Calculated properties

At the r2SCAN+rVV10 level, the etch step (*O)3Si(OCH3) + HF(g) + H2O(g) → (*O)2SiF(OCH3) + *OH + H2O(g) (HF breaking the Si-O back bond, with H2O as the proton's relay) on α-cristobalite SiO2(101) with 4.9 OCH3 per nm² (1.63 nm² cell) shows a Si-F distance at the transition state (a bond that the reaction forms) of 1.85 Å, an O···H distance in the TS, shorter of the two bonds that form of 1.06 angstrom, a transition-state O-H distance, longer of the two bonds made of 1.40 angstrom, a scissile F–H bond length in the transition structure of 1.43 angstrom, a scissile O–H bond length in the transition structure of 1.08 angstrom and a scissile Si–O bond length in the transition structure of 1.73 angstrom.

At the BEEF-vdW on rev-vdW-DF2 geometries level, an ordered monolayer of the amine C8H19N (R-NH2 → RNH2*, R = octyl) on clean β-Ga2O3(010) (1.46 molecules per nm², 1 per cell) (remark: this kind of calculation missed its lab check; such changes were mostly too negative) shows a vacuum level shift ΔE_vac on coating, excluding band bending of -1.14 eV.